DFT-PBEsol gives the band of the umbrella of CH3 bonded to C (mixed with the wag of CH2 bonded to C and N; 2 modes per cell) at the reacting site before the step O-H* + (O)2Hf(NEtMe)2* → (O)3Hf(NEtMe)* + HNEtMe (earlier: Hf(NEtMe)4 binds at O-H and loses NEtMe as HNEtMe, then the grafted group loses NEtMe as HNEtMe to another O-H) on a-SiO₂ (4.1 OH/nm²) (lateral cell size 1.5 nm²) (remark: such values missed their lab check in r2SCAN+rVV10; one small patch, and a learned potential made the glass) a harmonic wavenumber (intensity-weighted mean) of 1331 cm-1.
PBE0-D3(BJ)/SMD//B3LYP-D4 predicts that the aqueous cleavage of the Si-N bond of Si(NH2)(OH)2-NHSiH3 (a cluster model of silicon nitride) by F⁻ with NH4⁺ (3 further explicit waters, etchant at 1 mol/L, its parts already together, associative path) (remark: this method missed its lab check; probably overstates the barrier, as another protonated group would leave first; ωB97M-V's Si-N barriers are far below those from measured etch rates) has a Gibbs energy barrier at 25 °C (largest rise from the reactants or any minimum reached first, even off the path) of 53.0 kJ/mol and a log10 of the Eyring rate per bond in s⁻¹ (25 °C, 1 mol/L of preassociated etchant) of 3.5.
DFT-HSE06 gives the complex formed by W incorporated on the Hf sublattice and an O vacancy (W_Hf–V_O) in ordered Hf₀.₅Zr₀.₅O₂ in Pc, #7 (polar orthorhombic phase, Hf and Zr in alternate (001) planes, charge +3, spin 1/2, on the O site with 2 Hf and 2 Zr at a mean 2.19 Å, about C1 symmetry, nucleus: O with 1 W at 2.07 Å, 1 Hf at 2.23 Å and 2 Zr at 2.26 to 2.52 Å, 2.07 Å from the atom with the most spin) a principal ¹⁷O hyperfine value (smallest in size) of 5.94 MHz, a principal ¹⁷O hyperfine value (middle in size) of 6.36 MHz, a principal ¹⁷O hyperfine value (largest in size) of -15.6 MHz and a core-polarization part of the isotropic ¹⁷O hyperfine coupling of 3.87 MHz.
r2SCAN+rVV10 gives ZrCl₄ on NH₂/H-terminated GaN(101̄0), one NH₂ per top Ga and one H per top N (molecular adsorbate, areal density 1.01 nm⁻²) a deformation energy of the surface of 1.10 eV, a deformation energy of the adsorbate of 0.96 eV, an interaction energy of the deformed adsorbate and surface of -4.45 eV, a nonlocal dispersion term of the adsorption energy of -0.51 eV, a zero-point energy change on adsorption of 0.02 eV and a highest harmonic wavenumber of the adsorbate of 367 cm-1.
r2SCAN on HSE06 geometries predicts that the complex formed by a Se substitutional and interstitial F (Se_Si–Fᵢ) in diamond cubic silicon in Fd3̄m, #227 (charge 0, spin 1/2, about Cs symmetry, nucleus: Si with 3 Si at 2.34 Å and 1 Se at 2.41 Å, 4.15 Å from the atom with the most spin) (remark: probably depends on the cell's size; sensitive to the k-mesh; the isotropic part lacks core polarization) has an isotropic ²⁹Si hyperfine coupling a of -9.87 MHz and an axial ²⁹Si hyperfine coupling b (A∥ = a + 2b) of -6.94 MHz.
optB88-vdW//rev-vdW-DF2 gives Ir(CH₂CHCH₂)(CH₂CHCH) adsorbed on (110)-oriented, Al/Ir-terminated IrAl after prior adsorption of 5.9 AlCl per nm² (simulation cell of 1.02 nm² in the surface plane) (remark: the same calculation in rev-vdW-DF2 missed its lab check on clean surfaces; the layer rearranges into a higher form than its reference, and a lower one may exist; an adsorbed state may be short-lived) a formation energy (against Ir(s), CH4(g) and H2(g)) of 7.80 eV and a change in adsorption energy from the clean surface (positive if weaker) of 2.81 eV.
DFT-HSE06 gives the complex formed by Mg incorporated on the Ga sublattice and Mg incorporated on the Ga sublattice (Mg_Ga–Mg_Ga) in monoclinic gallium oxide (charge +1, spin 3/2, on the Ga site with 6 O at a mean 2.00 Å and the Ga site with 6 O at a mean 2.00 Å, about C1 symmetry, nucleus: Mg with 6 O at 1.97 to 2.15 Å, part of the defect, 2.15 Å from the atom with the most spin) (remark: the isotropic part lacks core polarization) a principal ²⁵Mg hyperfine value (smallest in size) of 1.16 MHz, a principal ²⁵Mg hyperfine value (middle in size) of 1.26 MHz and a principal ²⁵Mg hyperfine value (largest in size) of 1.45 MHz.
DFT-r2SCAN gives a Zn atom (with a share of the trapped electrons; neighbours O at 1.98 and 2.19 Å; H at 1.70 Å; nearest metal Ga at 2.51 Å; 1.42 Å from the defect) at an O vacancy with one H 2.1 Å away (charge -1; as H on metal; the missing O was bonded to 1 Ga and 2 Zn; the metals nearest to the vacant site are Zn at 1.4 Å, Ga at 1.6 Å, Zn at 2.8 Å, Zn at 3.4 Å and Zn at 3.6 Å) in amorphous InGaZnO4 (remark: a learned potential made the glass; metals trap two of the electrons, and in HSE06 such forms are almost never as stable as charge +1) a gain of s electrons in the atom's sphere (relative to the same atom without the defect) of 0.07.
r2SCAN with half a core hole gives an O atom (neighbours Ga at 1.86 Å (which has 4 O), Ga at 1.94 Å (3 O), Zn at 1.94 Å (4 O); 3.08 Å from the defect) at an O vacancy (charge 0; the missing O was bonded to 1 Ga and 2 Zn; nearest metals Ga at 1.4 Å, Zn at 1.6 Å, Zn at 2.2 Å, Ga at 3.1 Å and Ga at 3.5 Å) in amorphous Ga-Zn mixed oxide with a molar Ga-to-Zn ratio of 1:1 (1 eV broadening applied, energy calibrant: measured ZnO peak) (remark: not checked against measurements; a learned potential made the glass) a peak cross-section of the O K-edge absorption (1st of 2 peaks) of 0.99 Mb and a peak cross-section of the O K-edge absorption (2nd of 2 peaks) of 1.06 Mb.
HISS gives Ti incorporated on the B sublattice (Ti_B) in zincblende boron arsenide (total magnetic moment 1 μB for q = 0 and 2 μB for q = -1) (remark: such values missed their lab check) an emission width at 0 K (electron capture at charge 0) of 0.07 eV and an emission width at 0 K (hole capture at charge -1) of 0.07 eV.
DFT-HSE06 gives oxygen vacancy near the a-La₂O₃/a-HfO₂ interface (d = 1.3 Å from interface 1 into a-HfO₂, first shell 3 Hf / 1 La) (remark: one site in one model; a metastable level; the glass itself may hold the carrier; this method missed its lab check) a transition level above valence band of amorphous La2O3 (0/-1) of 4.20 eV, a transition level below conduction band of amorphous La2O3 (0/-1) of 0.53 eV, a transition level above valence band of amorphous HfO2 (0/-1) of 4.88 eV and a transition level below conduction band of amorphous HfO2 (0/-1) of 0.68 eV.
rev-vdW-DF2 predicts that the band of the symmetric Mo-C stretch of CH bonded to two C and three Mo (mixed with the Mo-C stretch of C bonded to three C and Mo; one mode per cell) at the reacting site after the step Pt(MeCp)Me3 → Pt(MeCp)Me2* + Me* on bare Mo(110) surface (lateral cell size 1.1 nm²) (remark: such values missed their lab check in r2SCAN+rVV10; other bonds also changed, which the equation doesn't show; the product may have lower forms) has a harmonic wavenumber of 340 cm-1.
r2SCAN+rVV10 gives a lone In ad-atom on Rh(111) (remark: this method missed its lab check on barriers; the slab's magnetism may be an artefact) a hopping diffusion barrier in the easiest direction of 0.082 eV.
RPBE on r2SCAN geometries predicts that bismuth in place of an titanium atom in amorphous Ru₅₀Ti₅₀ (mean across local environments, one per site) (remark: the same calculation in r2SCAN missed its lab check; a learned potential made the glass; only 1 site gave a value; sites were chosen for an easy hop of the host's atom) has an activation energy of the vacancy hop relative to Ti's own (barrier difference less binding) of -1.04 eV.
HSE06 on r2SCAN geometries predicts that an O atom (bonded to 3 Zn; 2.98 Å from the defect) at interstitial H (charge +1; as a hydroxyl; nearest metals Zn at 2.5 Å, Ga at 2.5 Å, Zn at 2.6 Å, Zn at 2.9 Å and Zn at 3.1 Å) in amorphous Ga-Zn oxide (Ga:Zn = 1:2) (remark: such values missed their lab check; a learned potential made the glass) has a quadrupole coupling C_Q of ¹⁷O of 4.60 MHz.
r2SCAN-D4//ωB97X-D3(BJ) predicts that gaseous Cu(OH)(iPr-amd) (name: (N,N'-diisopropylacetamidinato)(hydroxo)copper) (remark: not checked against measurements) has a vertical ionization energy of 7.21 eV, an adiabatic ionization energy of 7.00 eV and an anion vertical detachment energy (the anion is rearranged) of 2.57 eV.
binary-encounter-Bethe (BEB) theory on G0W0 levels//ωB97X-D3(BJ) predicts that gaseous Ir(CO)2(NO) (name: dicarbonyl(nitrosyl)iridium) (remark: not checked against measurements) has a peak total electron-impact ionization cross section of 15.8 Å² and an electron energy at the peak of the ionization cross section of 84 eV.
harmonic transition-state theory on rev-vdW-DF2 gives the reaction Al(CH₃O)Cl* → Al(CH₃O)* + Cl* on Al-terminated D023-ZrAl₃(110) (remark: this method missed its lab check on barriers) a log10 of the forward rate constant in s⁻¹ (200 °C) of 5.5, a log10 of the forward rate constant in s⁻¹ (300 °C) of 6.7, a log10 of the forward rate constant in s⁻¹ (400 °C) of 7.6 and a log10 of the backward rate constant in s⁻¹ (300 °C, per site at unit coverages) of 11.3.
HSE06 ΔSCF gives an O atom (bonded to 1 Ga at 1.90 Å, 1 Zn at 1.99 Å and 1 Hf at 2.03 Å; 3.1 Å from the defect's centre; 0.2 Å into the amorphous InGa3Zn2O8 from the interface) at a Ga vacancy with added 3 H (charge 0; 2.5 Å into the amorphous InGa3Zn2O8 from the interface) in a stack of a-HfO₂/a-InGa₃Zn₂O₈ stack (remark: atoms' shifts narrowly missed their lab check; one small model of the interface) a core-level O 1s binding-energy shift (relative to the mean line inside the amorphous InGa3Zn2O8 without the defect) of -0.70 eV.
r2SCAN+rVV10 gives the reaction ZnEt2 → ZnEt* + Et* (dissociative adsorption) on bare Nb(110) surface (1.23 nm² slab cell) a Bader charge of the reacting Nb atom at the transition state of 0.36 e, a Bader charge of the reacting Zn atom at the transition state of 0.25 e and a Bader charge of the reacting C atom at the transition state of -0.43 e.
optB88-vdW//rev-vdW-DF2 predicts that Ir(C₂H₄)₂(acac) on Ir(211) with 7.7 O atoms nm⁻² preadsorbed (1.82 nm² cell, acac: acetylacetonate) (remark: the same calculation in rev-vdW-DF2 missed its lab check on clean surfaces; it may split as it lands) has a change in adsorption energy from the clean surface (positive if weaker) of 0.67 eV.
LAK on r2SCAN geometries predicts that an O atom (bonded to 2 Ga and 1 Zn at 1.79 to 2.20 Å) in amorphous Ga-Zn oxide (Ga:Zn = 5:1) (defect-free, quenched sample 3) (remark: such values missed their lab check; a learned potential made the glass) has a quadrupole coupling C_Q of ¹⁷O of -4.82 MHz.
LC-ωPBE-D3(BJ)/SMD//B3LYP-D4 predicts that aqueous-phase scission of the silicon–oxygen bond in SiF₃-OSiH₃ (a molecular model for SiO₂) by the HF₂⁻ ion (2 added explicit waters, c(etchant) = 1 mol/L, along the associative path) (remark: this method missed its lab check) has a Gibbs energy of the fourth transition state relative to the separated reactants (Si-O breaks, 25 °C) of -15.2 kJ/mol and a Gibbs energy of the product complex relative to the separated reactants (25 °C) of -36.6 kJ/mol.
RPBE on rescaled rev-vdW-DF2 geometries predicts that near-surface outward diffusion of atomic H in the Al-terminated NiAl(100) slab (hydrogen at 1.5 atoms per nm², moving from its lowest energy minimum at depths of 2.15 to 4.3 Å to its lowest at depths up to 2.15 Å) (remark: not checked against measurements) has an overall barrier (without zero-point energy) of 0.41 eV.